DFT results

formula; space group; method; absorption cross section per particle volume (C_abs/V) for a small sphere immersed in water, 400 to 700 nm [μm²/μm³]; absorption cross section per particle volume (C_abs/V) for a small sphere immersed in water, 700 to 1350 nm [μm²/μm³]
ZrNb2Si; Cmcm, No. 63; DFT (r2SCAN); 13; 4.4